## Cd4GeSiO8 (space group P3m1)
PBEsol results
remark: without LO-TO splitting
top zone-centre optical mode: 880 cm^-1

## HfZrNb2O8 (space group Pmm2), biaxial ε∥ = +1.5%, (001) plane
PBEsol results
remark: doubtful: the average over energy may be far from the value at the Fermi level itself, and can even change the other way
electronic DOS in a window of about ±0.4 eV centered on the Fermi energy: 0.504 states/eV per atom

## 4H diamond (C) (space group P63/mmc)
GFN1-xTB (tight binding) results
remark: without LO-TO splitting
top zone-centre optical mode: 1325 cm^-1
experiment: C (diamond, Fd-3m): highest zone-centre phonon 1331 cm⁻¹ (Raman)

## Ge2SiN4 (space group Cc), -1.2% biaxial strain in the (001) plane
PBEsol results
E(ε) − E(0): 4.566 meV/atom
average in-plane stress (tensile positive): -5.601 GPa

## HgNiO2 (space group R-3m), in the CdNiO2 lattice
PBEsol results
electronic DOS in a window of about ±0.4 eV centered on the Fermi energy: 0.522 states/eV per atom
largest local spin magnetic moment μ_spin: 0.418 μ_B

## AgCu2Co2 (space group R3m), on the lattice of AgCu2Al2
PBE results
average nearest-neighbor distance: 2.622 Å
average nearest-neighbor distance at the 12-coordinate Co site: 2.734 Å

## CoPtCu2 (space group Pmmm)
MACE-MPA-0 (machine-learned potential) results
minimum optical phonon frequency ω_min at the Γ point (imaginary modes negative): 86.65 cm^-1

## MgZn3Se4 (space group Cm)
PBE results
remark: without LO-TO splitting
top zone-centre optical mode: 298 cm^-1